formula  space group  system  functional  theoretical band gap [eV]  measured
GaO  Immm  +4.5% (001) biaxial strain  HSE06 hybrid DFT  2.43  -
wurtzite GaN  P63mc  +3% biaxial strain in the (10-10) plane, other dimensions held  HSE06 hybrid DFT  2.66  unstrained GaN (P63mc): band gap = 3.36 eV (bulk)
CaSc2TiO6  R3  -  GGA-PBEsol  3.50  -
K3P  P6/mmm  -  r2SCAN+D3(BJ)  0.00  -